[r²SCAN] ThPo2 in Pnma: ΔEf = -1.1 eV atom⁻¹